First-principles data

harmonic transition-state theory on RPBE//rev-vdW-DF2 predicts that the surface reaction Al(CH2CHCH2)(CH3)_ads → Al(CH2CHCH2)_ads + CH3_ads at the Al/Ir-terminated (110) surface of IrAl (remark: the saddle has no imaginary mode on a rigid slab) has a lg(k_fwd/s⁻¹) at 200 °C of 0.9, a lg(k_fwd/s⁻¹) at 300 °C of 2.9, a lg(k_fwd/s⁻¹) at 400 °C of 4.4 and a 300 °C reverse rate constant per site at unit coverages, log10(k/s⁻¹) of 7.9.